| Formula | Space group | System | Method | Remark | Result |
|---|---|---|---|---|---|
| GaN | - | point defect Pt_Ga, total magnetic moment 1 μB for q = +2 and 2 μB for q = +1 | HISS | such values missed their lab check | E_em^vert (e⁻ capture, initial q = +2) 2.87 eV; vertical optical ionization energy, hole to the valence band, initial charge state +2 1.19 eV |
| In-Ga-Zn oxide (amorphous, 3:1:1 metal atomic ratio) | - | O atom (bonded to 2 In, 1 Ga and 1 Zn; to 2 In and 2 Zn without the defect; 2.77 Å from the defect) at interstitial H (charge -1; as a hydroxyl; nearest metals In at 2.7 Å, In at 2.8 Å, In at 2.9 Å, In at 3.0 Å and Zn at 3.1 Å) | r²SCAN | such values missed their lab check; a learned potential made the glass; metals trap two of the electrons, and in HSE06 such forms are almost never as stable as charge +1; includes a lasting rearrangement of the glass | ¹⁷O quadrupolar coupling constant C_Q 4.19 MHz; asymmetry parameter η of the electric field gradient tensor 0.81 |
| a-HfO2 with a surface OH coverage of 6.7 per nm² | - | reaction O-H* + HfCp(NMe2)3 → O-Hf(NMe2)3* + CpH (HfCp(NMe2)3 = (cyclopentadienyl)tris(dimethylamido)hafnium), slab cell with a surface area of 1.19 nm² | r2SCAN+rVV10 | crowded by its periodic images; one patch of a glass that a learned potential made; other bonds change too | QTAIM charge of the reacting Hf atom at the transition state 2.45 e |
| Si0.5Ge0.5(100) fully covered by OH–Si–Ge–H dimers, with the adsorbates on alternating sides of the row | - | etch step (*Ge)2(*GeH)Si(OH) + HF(g) + HF(g) → (*Ge)2(*GeH)SiF + HF(g) + H2O(g) (HF replacing OH, with a second HF as the proton's relay), 1.22 nm² slab cell, reaction at the Si with starting bonds of 1.66 Å to O and 2.39, 2.39 and 2.46 Å to Ge, of which the 1.66 Å one is cleaved | r2SCAN+rVV10 | this method missed its lab check on barriers; one random arrangement of the alloy | E_act (adsorbed reactants → TS) 0.78 eV; ΔE‡ measured from the separated reactants -0.43 eV; transition-state energy relative to the adsorbed products 0.90 eV; ΔE_overall (maximum of later-state minus earlier-state energy, incl. desorption) 0.95 eV |
| amorphous Al2O3 with 7.2 OH per nm² | - | C atom (bonded to 3 H and Si; one of 3 alike) of intact adsorbed SiMe3F, coverage 0.90 per nm² | HSE06 ΔSCF on r2SCAN+rVV10 geometries | its lab check passed, but had no case like this; one small patch, and a learned potential made the glass; the surface is metastable, as it has a lower form | E_B(C 1s) (adsorbate-free surface E_vac = 0, calibrated to one experimental line) 290.00 eV |
| Mo(110) (clean surface) | - | reaction TiCl4 → TiCl2* + Cl* + Cl* (in which further bonds part too), 10 Pa gas pressure, 1.12 nm² cell | transition-state theory on r2SCAN+rVV10 | this method missed its lab check on sticking probabilities; a higher saddle may lie on the way; an unconfirmed saddle; other bonds change too; the saddle may be that of another motion; with estimated vibrations | log10(k_rev/s⁻¹) at 250 °C 11.6 |
| a-SiO2 with a surface OH coverage of 4.1 per nm² | - | reaction [C2H3O2]* + Hf(NO3)4 → NO3* + [C2H3O2]Hf(NO3)3 at a full inhibitor layer of acetic acid (bound by AcOH + OH* → C2H3O2* + H2O; 3.4 per nm²), slab cell with a surface area of 1.45 nm² | optB88-vdW//r2SCAN+rVV10 | not checked against measurements; one patch of a glass that a learned potential made; the slab has a lower form | reaction energy from the separated reactants to the adsorbed products -1.06 eV; E(separated products) − E(separated reactants) 0.34 eV |
| vapor-phase reaction of SiH3N(CH3)2 with Al(CH3)3 to form SiH2(CH3)(N(CH3)2) and AlH(CH3)2 | - | - | PW6B95-D3(BJ)//ωB97X-D3(BJ) | not checked against measurements | enthalpy of activation at 298 K (singlet pathway, from separated reactants) 41.6 kJ mol⁻¹ |
| gas-phase ion-pair dissociation e⁻ + C2H3 → CH2C⁺ + H⁻ + e⁻ | - | parent molecule: vinyl radical | r2SCAN-D4//ωB97X-D3(BJ) | not checked against measurements | thermodynamic threshold energy at 0 K 14.08 eV |
| Ta2C | P-3m1, #164 | Co diffusion by exchange with a vacancy, Ta-site substitutional–vacancy pair, vacancy also on the Ta site | HSE06 on r2SCAN geometries | not checked against measurements; a hybrid on so coarse a k-mesh is unreliable in a metal; activation energies built on it missed their lab check | migration barrier within the (001) plane 3.65 eV |
| the aqueous cleavage of the Si-N bond of Si(NH2)3-NH2 (a cluster model of silicon nitride) by water (helped by NH4⁺) | - | 3 further explicit waters, etchant at 1 mol/L, associative path | PBE0-D3(BJ)/SMD//B3LYP-D4 | this method missed its lab check | Gibbs free energy of the reactant complex relative to the separated reactants at 25 °C -5.0 kJ mol⁻¹; Gibbs energy of activation for TS1 measured from the separated reactants (Si-O formation and H transfer, 25 °C) 36.5 kJ mol⁻¹; Gibbs energy of the addition intermediate at 25 °C measured from the isolated reactants -14.8 kJ mol⁻¹; G(TS2) − G(separated reactants) for the Si–N bond-breaking step at 25 °C -6.9 kJ mol⁻¹; free energy of the product complex with respect to the isolated reactants at 25 °C -95.4 kJ mol⁻¹ |
| cleavage of hydrogen from surface-bound SiHF2, with SiF2 and H both staying adsorbed, on tetragonal MoSi2(112) terminated by silicon | - | - | r2SCAN+rVV10//rev-vdW-DF2 | not checked against measurements | reaction energy for separately adsorbed reactants and products -0.29 eV |
| gas-phase dissociative electron attachment e⁻ + GeMe2(CF3) → GeMe(CF3)⁻ + CH3 | - | - | ωB97M-V//ωB97X-D3(BJ) | not checked against measurements | thermodynamic threshold energy at 0 K 0.66 eV |
| MoOBr3 surface species on a Mo3Si(110) slab with silicon termination | - | - | detailed balance with unit sticking on RPBE//rev-vdW-DF2 | the same calculation in rev-vdW-DF2 missed its lab check on binding energies; some starts fell apart, so it may be short-lived | log10 of the desorption rate constant in s⁻¹ at 200 °C 4.6; log10 of the desorption rate constant in s⁻¹ at 300 °C 7.2; log10 of the desorption rate constant in s⁻¹ at 400 °C 9.0 |
| InAs(110) clean surface | - | reaction N (adatom) + As (top layer) → N (top layer) + As (adatom) (an adatom's exchange into the top layer), lateral cell area of 1.57 nm² | rev-vdW-DF2//r2SCAN+rVV10 | not checked against measurements | activation barrier from an intermediate 0.84 eV; ΔE‡_rev (referenced to an intermediate) 0.99 eV |
| a-InGaZnO4 model prepared by cooling at 270 K/ps | - | O atom (bonded to 1 In, 1 Ga and 2 Zn; 3.50 Å from the defect) at interstitial H (charge +1; as a hydroxyl; nearest metals In at 2.4 Å, In at 2.6 Å, Zn at 2.8 Å, Zn at 2.8 Å and Ga at 2.8 Å) | r²SCAN | not checked against measurements; a learned potential made the glass; without the cell's charged background, about 0.2 eV higher per unit of positive charge; with the core hole its sign may differ | initial-state ΔBE(O 1s) vs. the O mean in the defect-free film 1.03 eV; initial-state O 1s core-level shift (CLS) from the same atom's binding energy in the pristine structure 0.20 eV |